tetragonal HfNb2Ni4Si8Ta [I4mm, tetragonal]
functional: r2SCAN meta-GGA
remark: doubtful: it includes the strain energy of another functional's geometry
energy relative to the composition-weighted average of HfNbNi2Si4 and TaNbNi2Si4 in their P4mm forms: 2.846 meV per atom